{"compound": "FeB12S11O54", "space_group": "P1", "method": "r2SCAN+rVV10", "D_calc [g/cm3]": 2.84, "formation energy with respect to competing phases [meV/atom]": 40, "cohesion energy [eV per atom]": 5.18}
{"compound": "(011) orthorhombic Cu3Ga8Mg3 surface", "space_group": "Immm", "method": "r²SCAN", "surface energy γ [J/m²]": 0.91}
{"compound": "cubic Li2PdSn", "space_group": "F-43m", "method": "r2SCAN+rVV10", "compression modulus [GPa]": 75}
{"compound": "BaGdO2", "space_group": "R-3m", "system": "interstitial O", "method": "r²SCAN", "O binding energy (one added atom) [eV]": 4.14, "V(host + one O atom) − V(host) [Å^3]": 16.1, "change in total magnetization of the cell upon insertion of one O atom [μB]": 0.05}
{"compound": "LaTa7O19", "space_group": "P-6c2", "method": "derived from HSE06, and from the study of self-trapping (r2SCAN, with the carrier's self-interaction removed), with any spin-orbit correction", "calculated band gap (including any spin-orbit correction) minus the self-trapped hole level depth [eV]": 2.72}
{"compound": "(100) orthorhombic CdGaNO surface", "space_group": "Pca21", "method": "HSE06, as a correction to r2SCAN+rVV10", "IP_HSE06 [eV]": 6.17, "HSE06 electron affinity [eV]": 4.49}
{"compound": "Pt3Se4", "space_group": "R-3m", "system": "(0001) surface", "method": "r²SCAN", "ΔE_O* (r2SCAN) [eV]": 2.163, "energy of adsorption of OOH (r²SCAN meta-GGA) [eV]": 4.50, "r2SCAN adsorption energy of O relative to that of OOH [eV]": -2.34}
{"compound": "zinc blende CdS", "space_group": "F-43m", "method": "evGW0", "calculated energy band gap [eV]": 2.47, "measured": "band gap = 2.42 eV (sphalerite, 298 K)"}